Calculated properties

Crystal & Space group & Method & Result \\
\hline
Mg2TiCuZn2CdSi2 & Amm2 & DFT (PBEsol) & N(E) within ~0.4 eV of E$_F$ 0.321 states/eV per atom; formation energy referenced to the Amm2 phases of Mg$_3$CuZn$_2$CdSi$_2$ and Ti$_3$CuZn$_2$CdSi$_2$ -16.70 meV/atom \\
tetragonal Cu$_3$NiSc$_4$ & P4/mmm & hybrid DFT (HSE06) & N(E) within ~0.4 eV of E$_F$ 0.572 states/eV per atom \\